Computed values

the reaction MoO2(acac)2* → MoO(acac)2* + O* on Mo(110) precovered with 9.1 CO per nm² (1.75 nm² cell, acac: acetylacetonate) was studied in rev-vdW-DF2 (remark: this method missed its lab check on clean surfaces' barriers; the barrier may be too high, as the path starts above the reactants' lowest state; it binds differently on the clean surface), where its ΔΔE_TS (covered − clean, each vs. gas phase) equals 2.69 eV.
SiHCl3* → SiCl3* + H* on the Si-terminated tetragonal WSi2(112) surface with 4.0 N(CH3)2/nm² preadsorbed (1.24 nm² cell) was studied in harmonic transition-state theory on RPBE//rev-vdW-DF2 (remark: the barrier may be too low, as DFT didn't follow the whole path; may be too fast, as any rise to the separated fragments isn't counted), where its base-10 logarithm of the reaction probability per incident gas molecule at 300 °C, if not blocked by the layer equals -16.4.
Li on Mg's site next to Li on Mg's site in MgO (space group Fm-3m) (charge 0, spin 1, about D2h symmetry, nucleus: O with 4 Mg at 2.09 to 2.12 Å and 2 Li at 2.38 to 2.39 Å, with the most spin, mean of 2 alike) was studied in r2SCAN on HSE06 geometries (remark: HSE06, which gave the structure, may spread the hole too far), where its ¹⁷O NQCC equals -11.2 MHz and its spin density integrated over the atom's Voronoi cell equals 0.579 electrons.
Within LAK on r2SCAN geometries, an O atom (bonded to 1 Ga and 3 Zn at 1.86 to 2.02 Å) in a-InGaZnO (In:Ga:Zn = 2:1:2) (defect-free, quenched sample 6) (remark: such values missed their lab check; a learned potential made the glass) is found to have an electric quadrupole coupling constant C_Q of the O-17 nucleus of 1.20 MHz.
CuAl2 (space group I4/mcm) (C16 structure, in shear on (110) along [1-11], other stresses relaxed) was studied in r2SCAN, where its d(Al–Al) (most elongated Al–Al bond, shear strain γ = 17.5%) equals 3.436 Å, its d(Al–Al) (most elongated Al–Al bond, shear strain γ = 18.4%) equals 3.457 Å, its d(Al–Al) (most elongated Al–Al bond, shear strain γ = 19.2%) equals 3.488 Å, its d(Al–Al) (most elongated Al–Al bond, shear strain γ = 21%) equals 3.540 Å, its d(Al–Al) (most elongated Al–Al bond, shear strain γ = 22.8%) equals 3.581 Å and its d(Al–Al) (most elongated Al–Al bond, shear strain γ = 24.5%) equals 3.618 Å.
Within r2SCAN, an O atom (neighbours In at 2.14 Å (which has 6 O), In at 2.16 Å (6 O), In at 2.17 Å (5 O), In at 2.21 Å (5 O); 3.04 Å from the defect) at an O vacancy (charge 0; the missing O was bonded to 3 In; nearest metals In at 2.3 Å, In at 2.3 Å, In at 2.4 Å, In at 2.8 Å and In at 3.2 Å) in amorphous In-Zn-O with In:Zn = 5:1 (remark: not checked against measurements; a learned potential made the glass; with the core hole its sign may differ) is found to have an O 1s binding energy shift in the initial-state approximation, relative to the O mean in the pristine film of 0.21 eV and a defect-induced initial-state shift in the O 1s binding energy of the same atom of 0.50 eV.
Within r2SCAN+rVV10 on rev-vdW-DF2 geometries, an ordered monolayer of the alcohol C4H10O (R-OH → RO* + H*, R = butyl, H* on a surface anion) on unmodified GaN (10-10) surface (2.43 molecules per nm², 2 per cell) (remark: this kind of calculation missed its lab check; such changes were mostly too negative) is found to have a coating-induced work function change Δφ from the vacuum level shift under flat-band conditions of -0.47 eV.
Ta impurity at the Σ9 (114)[1-10] symmetric tilt grain boundary in face-centered cubic Ir (one solute atom per 1.25 nm²) was studied in PBEsol (remark: the same calculation in r2SCAN missed its lab check), where its segregation energy at the preferred site with respect to the substitutional position in bulk Ir (negative = exothermic) equals -0.67 eV.